Q: What does HSE03 give for a K dopant on a Ba site (K_{Ba}) in BST50 [Cm] (1 in 4) (remark: doubtful)?
A: The total spin magnetic moment of the cell is 1 μ_B.